{"compound": "cubic GaNiCoSc", "space_group": "F-43m, no. 216", "method": "r²SCAN", "energy of formation [eV per atom]": -0.49}
{"compound": "CaRhGa4", "space_group": "Cmcm", "method": "r²SCAN", "energy of formation [eV per atom]": -0.54}
{"compound": "monoclinic Ga2FeLa8", "space_group": "C2/m, no. 12", "method": "r²SCAN", "energy of formation [eV per atom]": -0.20}
{"compound": "tetragonal Cu2BiLa3O8", "space_group": "P4mm, no. 99", "method": "r²SCAN+U", "energy of formation [eV per atom]": -2.49}